DFT results

Ga (Fm-3m)
functional: DFT-PBE
remark: doubtful
energy relative to the Cmce phase: 4.44 meV atom⁻¹